Simulation summary

| Compound | Theory | Remark | Result |
|---|---|---|---|
| a single Mo adatom on Ru(0001) with a quarter monolayer of Cl | r2SCAN+rVV10 | not checked against measurements; the search for paths was incomplete; it has partly or wholly broken a bond of the surface; probably depends on the cell's size; the slab's magnetism may be an artefact; the added element's arrangement is assumed | hopping diffusion barrier E<sub>hop</sub> along the lowest-barrier direction 1.154 eV |
| a single Mo adatom on Cu(111) with Bi in a quarter of its top layer | r2SCAN+rVV10 | not checked against measurements; the adatom is metastable, as it's lower once it enters or rearranges the surface; functionals disagree on its spin; the added element's arrangement is assumed | hopping diffusion barrier E<sub>hop</sub> along the lowest-barrier direction 0.438 eV; barrier for replacement of a surface-layer atom by the adatom (exchange process) 0.839 eV |